Calculated properties

[TASK] F on N's site with added H near the interface of Si3N4 on the polar faces of GaN, 3.2 Å from the Si3N4/Ga-face GaN(0001) interface (interface 1), on the GaN side (remark: one site in one model; one charge is only metastable; its depth differs with its charge; the same calculation in HSE06 missed its lab check): (+2/+1) charge transition level above the VBM of GaN = -0.38 eV
[DFT-r2SCAN] oxygen-vacancy–fluorine complex near the interface of SiO2-capped polar GaN, amorphous SiO2 on GaN(0001) (Ga face), interface no. 1, 1.2 Å from the interface into the SiO2 (remark: one site in one model; one charge is only metastable; the same calculation in HSE06 missed its lab check): (+1/0) charge transition level above the VBM of GaN = 2.39 eV
[DFT-r2SCAN] V_Ga near the Al2SiO5/GaN(0001) interface, in GaN, 1.5 Å from interface 2 (GaN (000-1), N face, against Al2SiO5), 4 N neighbours (remark: one site in one model; a metastable level in HSE06; the defect moves or rebonds away from this site; the same calculation in HSE06 missed its lab check): (+2/-1) charge transition level above the VBM of GaN = 1.18 eV, (+1/0) charge transition level above the VBM of GaN = 1.41 eV
[DFT-r2SCAN] V_Ga near the HfO2/GaN(0001) interface, interface 1: Ga-polar GaN(0001) against HfO2, site 6.1 Å into GaN with 4 N neighbours (remark: one site in one model; a metastable level in HSE06; a broken-symmetry spin state; the same calculation in HSE06 missed its lab check): (+1/0) charge transition level above the VBM of GaN = 0.09 eV